WC run on zinc blende ZnSe (remark: doubtful: it includes the strain energy of another functional's geometry) finished: energy difference ΔE with respect to the wurtzite phase = -4.36 meV/atom
Tersoff (force field) run on zinc blende BeO finished: energy difference ΔE with respect to the wurtzite phase = 0.00 meV/atom
r2SCAN run on CdSe (P63/mmc) finished: energy difference ΔE with respect to the wurtzite phase = 139.0 meV/atom
PBEsol run on 3C-SiC (F-43m) finished: energy difference ΔE with respect to the wurtzite phase = -2.17 meV/atom